Computed values

r2SCAN with HSE06 band edges gives interstitial Sr (Srᵢ) in monoclinic Sr₂TiO(PO₄)₂ [Cc, no. 9] (remark: further charges may be stable) a unpaired electrons (charge +2) of 0.00 and a unpaired electrons (charge +1) of 1.
r2SCAN predicts that tetragonal Y₅Al₂Sb(101) surface [I4/mcm, no. 140] (outermost layer a half layer of Y, subsurface Y and Al) has a surface energy of 1.18 J/m2.
r2SCAN+rVV10 with HSE06 band edges gives Sb replacing Sn (SbSn) in orthorhombic K₃Na₂SnP₃ [Cmce, no. 64] (in the growth that favours it most) a formation energy with Fermi level at valence band top (charge +1) of 0.18 eV.
PBE0 predicts that a F–vacancy defect pair (FO–VLa) in A-type lanthanum sesquioxide (remark: the host may rearrange around F_O–v_La(0); F_O–v_La can rearrange into a lower defect) has a transition level above valence band (0/-2) of 1.80 eV.
r2SCAN with HSE06 band edges predicts that a S vacancy (VS) in vysotskite (palladium monosulfide) [P4₂/m, no. 84] (in the growth that favours it most) (remark: further charges may be stable) has a formation energy with Fermi level in mid gap of 1.46 eV.
HSE06 predicts that an O vacancy (VO) in rutile hafnium(IV) oxide (remark: further charges may be stable) has a transition level above valence band (+2/+1) of 3.34 eV, a transition level below conduction band (+2/+1) of 2.30 eV, a transition level above valence band (+1/0) of 4.05 eV and a transition level below conduction band (+1/0) of 1.59 eV.
r2SCAN predicts that orthorhombic VFeP [Pnma, no. 62] has a net moment of 0.00 μB/atom.
HSE06 gives interstitial Te (Teᵢ) in cubic ordered ZnTe₀.₂₅Se₀.₇₅ [P4̄3m, no. 215] a zero phonon line (electron capture at charge +1) of 1.66 eV, a relaxation energy (electron capture at charge +1) of 0.28 eV, a mean phonon energy (electron capture at charge +1) of 21 meV, a lower bound on the Huang Rhys factor (electron capture at charge +1) of 12.9, a classical barrier to nonradiative capture (electron capture at charge +1) of 1.75 eV and an emission peak if radiative (electron capture at charge +1) of 1.39 eV.